crystal, symmetry, method, reflectance (450 nm) [%], reflectance (550 nm) [%], reflectance (633 nm) [%], reflectance (650 nm) [%]
Rb7Au5H2, Immm, r2SCAN meta-GGA, 14, 6, 5, 7
calcium bismuth gold selenide (CaBiAuSe3), P2_1/m, r2SCAN+rVV10, 44, 40, 36, 36
Ca2RhCu3, R-3m, r2SCAN meta-GGA, 60, 63, 64, 63
IrZn4, I4/m, r2SCAN meta-GGA, 53, 53, 55, 55
palladium sulfide (Pd6S), P-31c, r2SCAN meta-GGA, 50, 54, 59, 59
radium strontium nitride (Ra2SrN2), P-3m1, r2SCAN+rVV10, 32, 23, 39, 42
VFeZn2, I4/mmm, r2SCAN meta-GGA, 49, 52, 51, 51
Nb4Ga2C, Fd-3m, r2SCAN meta-GGA, 51, 51, 57, 57
intermetallic BaIrCu2, R-3m, r2SCAN meta-GGA, 51, 48, 50, 50
gold titanium sulfide (AuTi3S6), R-3, r2SCAN meta-GGA, 30, 38, 33, 33
intermetallic Zr2AuZn, Amm2, r2SCAN meta-GGA, 44, 48, 53, 54
zirconium titanium tin carbide (ZrTi2SnC), P4/mmm, r2SCAN meta-GGA, 45, 49, 46, 46
intermetallic NbCu3, Pmmn, r2SCAN meta-GGA, 47, 55, 55, 55
intermetallic VMn2Ir, Fm-3m, r2SCAN meta-GGA, 58, 55, 54, 53
intermetallic Y2ZnAl3, P6_3/mmc, r2SCAN meta-GGA, 52, 53, 55, 55
intermetallic La5Al2, Ibam, r2SCAN meta-GGA, 64, 66, 64, 64